* orthorhombic Al2CdLa (No. 63): DFT (r2SCAN) heat of formation -0.45 eV/atom
* corundum-type Mg4O9Ta2: DFT (r2SCAN) heat of formation -3.10 eV/atom